Calculated properties

Sc_i in Sc5YN6 (C2/m) was studied in DD-RSH-CAM (remark: further charges may be stable), where its (3+/2+) triple donor level above the valence band equals 0.97 eV, its (3+/2+) triple donor level below the conduction band equals 0.00 eV, its (2+/+) double donor level above the valence band equals 0.97 eV, its (2+/+) double donor level below the conduction band equals 0.00 eV, its (+/0) donor level above the valence band equals 0.97 eV and its donor ionization energy (+/0) equals 0.00 eV. K_i in DyKS2 (R-3m) was studied in r2SCAN+rVV10 with HSE06 band edges (remark: 4f levels left out), where its (+/0) donor level above the valence band equals 3.15 eV and its donor ionization energy (+/0) equals 0.06 eV. Within r2SCAN with HSE06 band edges, interstitial H in Cu10Te4S13 (Cm) is found to have a (+/0) donor level above the valence band of 0.87 eV, a donor ionization energy (+/0) of 0.38 eV, an acceptor ionization energy (0/-) of 1.03 eV and a (0/-) acceptor level below the conduction band of 0.22 eV. Within r2SCAN+rVV10 with HSE06 band edges, V_Zn in ZnC6H2O4N2·2H2O (P-1) (remark: further charges may be stable) is found to have a (2+/2-) transition level above the valence band of 2.00 eV and a (2+/2-) transition level below the conduction band of 1.60 eV. Within PBE0, the V_Zn–V_Zn pair in ZnGaInO4 (P2/m) (ordered alloy phase) (remark: v_Zn–v_Zn(-4) may not be converged; v_Zn–v_Zn can rearrange into a lower defect) is found to have a (3-/4-) transition level above the valence band of 2.64 eV. Within r2SCAN+rVV10 with HSE06 band edges, V_Cl in ICl3 (P21/c) (Wyck. 4e, frac. coords [0.29, 0.08, 0.32]) is found to have a (+/0) donor level above the valence band of 0.81 eV, a donor ionization energy (+/0) of 2.08 eV, an acceptor ionization energy (0/-) of 1.57 eV and a (0/-) acceptor level below the conduction band of 1.32 eV. Cl on S's site in perovskite CaZrS3 (Pnma) (site 4c at 0.46 0.25 0.63) was studied in r2SCAN with HSE06 band edges, where its (+/0) donor level above the valence band equals 2.02 eV and its donor ionization energy (+/0) equals 0.00 eV. Within HSE06, Ba_Ga in hexagonal GaN (remark: further charges may be stable) is found to have a (+/0) donor level above the valence band of 0.35 eV, a donor ionization energy (+/0) of 2.84 eV, an acceptor ionization energy (0/-) of 1.23 eV and a (0/-) acceptor level below the conduction band of 1.97 eV. Within HSE06, Cl_O in TiHf3O8 (I-42m) (8i site at (0.22, 0.22, 0.41)) is found to have a (+/0) donor level above the valence band of 4.41 eV and a donor ionization energy (+/0) of 0.75 eV. V_Te in GaAgTeSe (Cc) was studied in DD-RSH-CAM, where its (2+/0) transition level above the valence band equals 0.55 eV, its (2+/0) transition level below the conduction band equals 1.09 eV, its acceptor ionization energy (0/-) equals 1.11 eV, its (0/-) acceptor level below the conduction band equals 0.53 eV, its (-/2-) double acceptor level above the valence band equals 1.37 eV and its (-/2-) double acceptor level below the conduction band equals 0.27 eV. The N_O–S_O pair in beta-Ga2O3 (C2/m) was studied in PBE0, where its (3+/+) transition level above the valence band equals 1.66 eV and its (+/-) transition level above the valence band equals 3.33 eV. Within HSE06, the N_O–V_Mg pair in MgO (Fm-3m) (remark: N_O–v_Mg(+3) can rearrange into a lower defect; N_O–v_Mg can rearrange into a lower defect) is found to have a (3+/+) transition level above the valence band of 1.01 eV and a (3+/+) transition level below the conduction band of 5.53 eV.